[r2SCAN] Hf3Ir2In3 in P-62m: ΔHf = -0.7 eV per atom
[r2SCAN] KYSe2O8 in I-4, tetragonal: hydrogenic donor ionization energy ED = 93.2 meV, aB* of a hydrogen-like donor = 6.9 Å, static dielectric constant for point-charge screening = 12.0
[r2SCAN+rVV10] Cs3HTe2 in P2_1/c, monoclinic: B0 = 11 GPa
[r2SCAN+rVV10] La2C in R-3m, (10-17) surface: workfunction = 2.5 eV